Compound, Space group, Case, Method, DOS within ~0.4 eV of E_F [states/eV per atom]
Sr4CaZn, P4/mmm, -, DFT (LDA), 1.035
Rh2Ni2AsP, "P4mm, #99", "Cu-on-Rh substitution (next to 1 P), 1-in-8 replacement", DFT-r2SCAN, 0.365
Sr2Ir2CuSi3, "Amm2, #38", -, DFT-HSE06, 0.311
Ba2CuN2, "I4/mmm, #139", "Sr-on-Ba substitution, 1-in-10 replacement", SCAN+rVV10, 0.590